We ran r2SCAN+U on Na4 Ni1 O3 (space group No. 9) (remark: the magnetic order is undecided) and found that its largest atomic magnetic moment is 1.52 μB, its μ_0M_s is 0.20 T and its E(lowest non-FM order) − E(FM) is 0.0 meV per magnetic atom.

We ran r2SCAN+U on Mg6CoO8 (space group Fm-3m) and found that its largest atomic magnetic moment is 1.05 μB, its μ_0M_s is 0.00 T and its E(lowest non-FM order) − E(FM) is -1 meV per magnetic atom.

When Fe6 Ge6 Ta1 (space group No. 191) is calculated with DFT (r2SCAN), the largest atomic magnetic moment is 2.50 μB, the μ_0M_s is 0.00 T, the magnitude of the spin polarisation of the Fermi-level density of states is 0.00 % and the E(lowest non-FM order) − E(FM) is -32 meV per magnetic atom.

When Ca7ScAs2 (space group R-3m) is calculated with DFT (r2SCAN) (remark: the magnetic order is undecided), the largest atomic magnetic moment is 0.07 μB, the μ_0M_s is 0.03 T and the magnitude of the spin polarisation of the Fermi-level density of states is 1 %.

We ran r2SCAN+U on Li1 O2 V1 (space group No. 12) (remark: the magnetic order is undecided) and found that its largest atomic magnetic moment is 1.48 μB and its μ_0M_s is 0.00 T.

We ran DFT (r2SCAN) on Li3 O8 Ru4 (space group No. 160) and found that its largest atomic magnetic moment is 0.96 μB, its μ_0M_s is 0.40 T, its magnitude of the spin polarisation of the Fermi-level density of states is 100 % and its E(lowest non-FM order) − E(FM) is 6.7 meV per magnetic atom.

We ran r2SCAN+U on Cr1 Li1 O4 Pt1 (space group No. 91) and found that its largest atomic magnetic moment is 2.43 μB, its μ_0M_s is 0.00 T and its E(lowest non-FM order) − E(FM) is -13 meV per magnetic atom.

We ran r2SCAN+U on Cu1 O7 Ta2 Zn1 (space group No. 29) and found that its largest atomic magnetic moment is 0.68 μB, its μ_0M_s is 0.00 T and its E(lowest non-FM order) − E(FM) is -1 meV per magnetic atom.

When Heusler Co₂TaSn is calculated with DFT (r2SCAN), the largest atomic magnetic moment is 1.45 μB, the μ_0M_s is 0.60 T, the magnitude of the spin polarisation of the Fermi-level density of states is 90 % and the E(lowest non-FM order) − E(FM) is 44 meV per magnetic atom.

When Pt3 Ti2 Zr3 (space group No. 193) is calculated with DFT (r2SCAN), the largest atomic magnetic moment is 0.34 μB, the μ_0M_s is 0.00 T, the magnitude of the spin polarisation of the Fermi-level density of states is 0.00 % and the E(lowest non-FM order) − E(FM) is -14 meV per magnetic atom.

When Co4 Cr2 O9 (space group No. 165) is calculated with DFT (r2SCAN), the largest atomic magnetic moment is 2.28 μB, the μ_0M_s is 0.00 T and the E(lowest non-FM order) − E(FM) is -25 meV per magnetic atom.

We ran r2SCAN+U on Ni2 O4 Pt1 (space group No. 65) and found that its largest atomic magnetic moment is 1.69 μB, its μ_0M_s is 0.00 T and its E(lowest non-FM order) − E(FM) is -84 meV per magnetic atom.